DFT results

rhombohedral I6 In1 Na1 Sr2 in R3 was studied in GAM, where its ε_∞ (isotropic average) equals 3.707, its static refractive index n(0) averaged over directions equals 1.925 and its birefringence Δn (n_e − n_o) equals -0.018. SrTeSO6 in R3 was studied in r2SCAN+D3(BJ)-ATM, where its ε_∞ (isotropic average) equals 2.378, its static refractive index n(0) averaged over directions equals 1.542 and its birefringence Δn (n_e − n_o) equals 0.017.